1. non-crystalline InGaZnO4 formed by cooling at 270 kelvin per picosecond, O atom (bonded to 2 In and 2 Ga at 1.89 to 2.23 Å), quenched, defect-free, sample ID 3: DFT-r2SCAN (remark: such values missed their lab check; a learned potential made the glass) ¹⁷O quadrupolar coupling constant C_Q -2.00 MHz, quadrupolar asymmetry parameter ηQ 0.81